Q: What does r2SCAN+rVV10//rev-vdW-DF2 give for the reaction AlH3(N(CH3)3)* → AlH3* + N(CH3)3* on Ir(111) precovered with 11.6 F per nm² (1.03 nm² cell) (remark: the same calculation in rev-vdW-DF2 missed its lab check on clean surfaces' barriers; only an estimate, as no saddle converged)?
A: The transition-state energy relative to the gas-phase reactant is -4.34 eV.

Task: estimate the RPBE//r2SCAN+rVV10 result for the reaction Mo(NMe2)4 → Mo(NMe2)3* + NMe2* (Mo(NMe2)4 = tetrakis(dimethylamido)molybdenum) on bare Mo(110) slab (1.12 nm² supercell) (remark: r2SCAN+rVV10 missed its lab check on barriers; a higher saddle may lie on the way; other bonds change too).
Answer: ΔE‡ relative to the separated reactants -0.37 eV

Q: What does HSE give for Mg_Hf in monoclinic hafnium dioxide (P21/c) (charge -1, spin 1/2, about C1 symmetry, nucleus: O with 2 Hf at 1.98 to 2.00 Å and 1 Mg at 2.13 Å, 2.77 Å from the atom with the most spin) (remark: this charge is never the stable one)?
A: The ¹⁷O principal hyperfine coupling constant (smallest in magnitude) is 0.83 MHz, the ¹⁷O HFC principal value A_ii (second largest in magnitude) is 0.94 MHz, the largest-magnitude principal value of the ¹⁷O hyperfine tensor is -11.2 MHz and the core contribution to the ¹⁷O Fermi contact term is 3.14 MHz.

Task: estimate the r2SCAN+rVV10 result for the reaction ZnEt2 → ZnEt* + Et* (dissociative adsorption) on bare Rh(111) (0.99 nm² cell) (remark: this method missed its lab check on barriers; no saddle was found; r2SCAN+rVV10's magnetism here may be an artefact).
Answer: E_a from the start of the path 0.00 eV

Q: What does r2SCAN on HSE06 geometries give for Al_Ti in anatase (titania) (charge 0, spin 1/2, about Cs symmetry, nucleus: Ti with 6 O at 1.84 to 2.07 Å, 2.07 Å from the atom with the most spin) (remark: a lower, rearranged state exists)?
A: The nuclear quadrupole coupling constant C_Q of ⁴⁷Ti is 17.5 MHz and the ∫(ρ↑ − ρ↓) dV over the atom's Voronoi cell is -0.025 electrons.

Q: What does r2SCAN+rVV10 on r2SCAN geometries give for the recoil ejection of Au from the surface of bare (111) face of Au (kick along the outward normal to the Au atom, which has 9 Au-Au bonds to the surface and is outermost, 0.87 nm² cell at 0 K) (remark: the same calculation in r2SCAN missed its lab check on differences between elements' cohesive energies)?
A: The unrelaxed removal energy of neutral Au (all atoms fixed) is 4.55 eV.

Q: What does HSE06 ΔSCF on r2SCAN+rVV10 geometries give for an N atom (in C11H24N3Zr; bonded to 2 C and Zr; N-C 1.44 to 1.45 Å, N-Zr 2.04 Å) of reacted ZrCp(NMe2)3 (turned into C11H24N3Zr (with H from the slab, on O)) on am-SiO2 with a surface OH concentration of 4.1 per nm² (adsorbed at an areal density of 0.69/nm²) (remark: not checked against measurements; one small patch, and a learned potential made the glass; the surface is metastable, as it has a lower form; other products may be lower)?
A: The N 1s BE shift vs. N bonded to 2 C and Zr in ZrCp(NMe2)3(g) is 0.37 eV.

Q: What does HSE06 (partly with r2SCAN force constants) + T-matrix and Boltzmann transport give for B_i in carbon (Fd-3m) ([defect] = 1×10²⁰ cm⁻³, q = +1, ignoring scattering from mobile carriers) (remark: the same calculation in r2SCAN missed its lab check on dopants that give free carriers; from a small supercell, whose images affect the defect strongly)?
A: The lattice thermal conductivity reduction at 300 K is 77 % and the additional thermal resistivity at 300 K is 1.3 m K/kW.

Q: What does r2SCAN-D4//ωB97X-D3(BJ) give for gaseous SCl2 (name: sulfur dichloride)?
A: The adiabatic ionisation energy is 9.19 eV.

Task: estimate the LAK on r2SCAN geometries result for an O atom (bonded to 1 In, 1 Ga and 1 Zn; 2.74 Å from the defect) at an O vacancy (charge 0; the missing O was bonded to 2 In and 1 Zn; nearest metals In at 1.8 Å, In at 1.8 Å, Zn at 2.9 Å, Zn at 3.4 Å and Ga at 3.6 Å) in amorphous InGaZnO4 (a-InGaZnO4) (remark: such values missed their lab check; a learned potential made the glass).
Answer: C_Q (e²qQ/h) of ¹⁷O -3.28 MHz

Task: estimate the dielectric-dependent range-separated hybrid r2SCAN result for substitutional niobium on the tungsten sublattice of an unsupported 2H-WS2 monolayer at 4% tensile biaxial strain (remark: such values missed their lab check).
Answer: (-/0) charge transition level above the VBM 0.85 eV, (-/0) charge transition level below the CBM 1.06 eV and vacuum-aligned ε(0/-1) -5.32 eV

Q: What does harmonic transition-state theory on rev-vdW-DF2 give for the conversion of adsorbed Ti(CH3)Cl3 and adsorbed SiI3 into adsorbed Ti(CH3)Cl2 and adsorbed SiClI3 on Si-terminated C54-TiSi2(111) (remark: this method missed its lab check on barriers; a pose that displaces a surface atom is lower; close to its periodic image, so may depend on the cell's size; further bonds break past the saddle)?
A: The log10 of the reverse reaction rate per site in s⁻¹ at unit coverages and 300 °C is 13.1.

Q: What does transition-state theory on optB88-vdW//r2SCAN+rVV10 give for MoCl5 adsorbed on a full inhibitor layer of CF3C2H4SH (bound by CF3C2H4SH + NH2* → C3H4SF3* + NH3; 3.4 per nm²), less one molecule per cell, on a-Si3N4 with 4.3 NH2/nm² and 4.3 NH/nm² (1.16 nm² supercell) (remark: not checked against measurements; one patch of a glass that a learned potential made; the reference layer relaxed to a lower form; the slab has a lower form; with estimated vibrations)?
A: The activation energy for molecular desorption from the Arrhenius equation at 400 °C is 1.15 eV, the log10[k_des,mol (s⁻¹)] at 250 °C is 7.2, the log10[k_des,mol (s⁻¹)] at 400 °C is 9.7 and the log10[k_des,mol (s⁻¹)] at 550 °C is 11.2.

Q: What does rev-vdW-DF2 give for the band of the O-H stretch of OH bonded to two Al (the lower in wavenumber of 2 such; one mode per cell) at the reacting site before the step O-H* + SiMe3Cl → O-SiMe3* + HCl on hydroxylated α-Al2O3(0001), with 15.3 bridging OH per nm² (1.4 nm² cell) (remark: not checked against measurements)?
A: The IR intensity per cell with the field normal to the surface is 6.2 km/mol.

Q: What does LDA on r2SCAN+rVV10 geometries give for an m-Hf0.5Zr0.5O2 (101) slab in vacuum (P21/c, 12 cation layers) (alternating Hf and Zr planes, bare surfaces) (remark: not checked against measurements)?
A: The surface energy (mean of both faces) is 1.92 J m-2, the energy difference E − E_m (m: bulk monoclinic P21/c phase) is 410.0 meV per cation and the absolute difference in E_vac between the top and bottom surfaces is 0.01 eV.

Task: estimate the r2SCAN-D4//PBE0-D3(BJ) result for the gas-phase reaction Ti(OMe)4 → TiH(OMe)3 + HCHO (remark: not checked against measurements).
Answer: ΔrH(298 K) 247.1 kJ/mol